gas-phase ion-pair formation e⁻ + Al(nPr)Cl2 → AlCl2⁻ + nPr⁺ (rearranged) + e⁻
functional: CCSD(T)//ωB97X-D3(BJ)
remark: not checked against measurements
Eth (thermochemical, 0 K): 8.33 eV

vapor-phase abstraction reaction of SiHCl3 with oxygen atoms producing SiCl3 and OH
functional: r2SCAN-D4//ωB97X-D3(BJ)
ΔH_rxn at 298 K: -70.0 kJ/mol

amorphous In-Ga oxide (In:Ga = 1:1), Ga atom (bonded to 4 O; to 5 O without the defect; 2.48 Å from the defect) at an O vacancy holding one H (charge +1; as H on metal; the missing O was bonded to 1 In and 3 Ga; nearest metals Ga at 1.8 Å, In at 2.0 Å, Ga at 2.5 Å, Ga at 2.7 Å and Ga at 3.0 Å)
functional: LAK on r2SCAN geometries
remark: such values missed their lab check; a learned potential made the glass
⁷¹Ga QCC (C_Q): -13.6 MHz

amorphous InGaZnO4, O atom (bonded to 3 Ga; 2.80 Å from the defect) at an O vacancy (charge 0; the missing O was bonded to 2 In, 1 Ga and 1 Zn; nearest metals Ga at 1.4 Å, In at 2.0 Å, Zn at 2.5 Å, In at 2.7 Å and Zn at 3.2 Å)
functional: r²SCAN
remark: such values missed their lab check; a learned potential made the glass
¹⁷O quadrupole coupling constant (C_Q): 5.08 MHz
EFG asymmetry parameter η: 0.46

Si, N–C defect pair (N_Si–C_Si), charge 0, spin 1/2, about C3v symmetry, nucleus: C with 3 Si at 1.90 Å, part of the defect and with the most spin
functional: HSE
remark: sensitive to the k-mesh; rough, as it's sensitive to the k-mesh
carbon-13 contact hyperfine coupling: 69.3 MHz
axial component b of the carbon-13 hyperfine tensor (A∥ = a + 2b): 49.1 MHz

fluorinated alpha-Al2O3(0001), 15.3 F/nm², ligand transfer F* + HBr → Br* + HF, which hands Br to a top Al atom (originally bonded to 3 O and 3 F), A = 1.37 nm² per surface cell
functional: r2SCAN+rVV10
remark: this method missed its lab check on barriers; a lower path may exist
Ea from the adsorbed state: 3.45 eV
energy of the transition state relative to the isolated reactants: 3.29 eV
ETS − E_intermediate for the reverse step: 2.04 eV
largest cumulative energy rise from any state to a later one on the reaction and desorption pathway: 3.45 eV

Ru(0001) (clean surface), reaction [C2H5O]* + RuCp2 → C5H5* + [C2H5O]Ru(C5H5) (RuCp2 = bis(cyclopentadienyl)ruthenium) at a full inhibitor layer of ethanol (bound by EtOH → C2H5O* + ½ H2; 5.7 per nm²), less one molecule per cell,, A = 1.57 nm², P = 10 Pa
functional: transition-state theory on rev-vdW-DF2//r2SCAN+rVV10
remark: not checked against measurements; a lower path may exist; an inhibitor lifts off the surface, over an unknown barrier; from a constrained structure, not a true saddle; with estimated vibrations
log10[k(250 °C)/s⁻¹] for the adsorbed precursor state reacting: -6.2

adsorbed CoI2 on Co/Si-terminated CoSi(100)
functional: rev-vdW-DF2
remark: this method missed its lab check
adsorption energy, with more negative values meaning stronger binding: -4.49 eV
ΔEf (vs. Co(s), HI(g), H2(g)): -3.41 eV

Si/h-BN (one atom on a free-standing monolayer with a single N vacancy), permeation TS, relaxed defect asymmetric about the sheet plane, one side designated upper
functional: r2SCAN+rVV10
height above the sheet's mid-plane: 0.11 Å
QTAIM charge of Si: 2.07 e
magnetic moment in the PAW sphere of Si: 0.21 μB
minimum Si(guest)–B(sheet) distance: 1.79 Å
maximum displacement of the membrane atoms: 0.93 Å
membrane deformation energy: 4.11 eV

amorphous In-Zn oxide (In:Zn = 1:2), In atom (bonded to 5 O; to 6 O without the defect; 4.00 Å from the defect) at interstitial H (charge -1; as H on metal; nearest metals Zn at 1.6 Å, Zn at 1.8 Å, Zn at 2.3 Å, Zn at 3.1 Å and In at 3.3 Å)
functional: r²SCAN
remark: not checked against measurements; a learned potential made the glass; usually not the lowest form at this charge; includes a lasting rearrangement of the glass; without the cell's charged background, about 0.2 eV higher per unit of positive charge; with the core hole its sign may differ
initial-state In 1s core-level binding energy shift relative to the In average in the defect-free film: -0.08 eV
initial-state In 1s core-level binding energy shift relative to the same atom in the defect-free structure: -0.17 eV

solid Ti(C7H7)(C5H5) (C7H7 has SMILES C1=CC=C[CH-]C=C1), molecular crystal, space group Pnma, 4 formula units per primitive cell, hypothetical packing copied from the Zr analogue
functional: rev-vdW-DF2
remark: this method missed its lab check on differences between like compounds; probably too high, as the crystal has no thermal expansion or disorder
subl. entropy (298 K, 1 bar): 187 J/(mol K)

amorphous In-Zn mixed oxide with a molar In-to-Zn ratio of 1:3, O atom (bonded to 2 In and 2 Zn; to 3 In and 2 Zn without the defect; 2.83 Å from the defect) at an O vacancy holding one H (charge +1; as H on metal; the missing O was bonded to 1 In and 3 Zn; nearest metals Zn at 2.0 Å, Zn at 2.0 Å, In at 2.4 Å, Zn at 2.4 Å and Zn at 3.2 Å)
functional: HSE06 on r2SCAN geometries
remark: such values missed their lab check; a learned potential made the glass
¹⁷O quadrupole coupling constant (C_Q): 1.61 MHz